Calculations on a Ru interstitial (Ru_{i}) in gallium nitride (charge +1, spin 1/2, about Cs symmetry, nucleus: Ga with 4 N at 1.94 to 1.95 Å, 4.12 Å from the atom with the most spin, mean of 2 alike) with r²SCAN on HSE06 geometries (remark: this charge is never the stable one; the isotropic part lacks core polarization; in a test radical the isotropic part was over 25% off the all-electron value) yield an A_iso(⁶⁹Ga) of 30.5 MHz and a b(⁶⁹Ga) (axial hf term, A∥ = a + 2b) of 0.73 MHz.
With r²SCAN on HSE06 geometries, we obtain for Mg on the Ga site neighboring Mg on the Ga site (MgGa–MgGa) in beta-gallium oxide (charge 0, spin 1, on the Ga site with 4 O at a mean 1.84 Å and the Ga site with 6 O at a mean 2.00 Å, about C1 symmetry, nucleus: Ga with 4 O at 1.81 to 1.90 Å, 4.82 Å from the atom with the most spin) (remark: the isotropic part lacks core polarization; in a test radical the isotropic part was over 25% off the all-electron value) an A_iso(⁶⁹Ga) of -33.3 MHz and a b(⁶⁹Ga) (axial hf term, A∥ = a + 2b) of 0.54 MHz.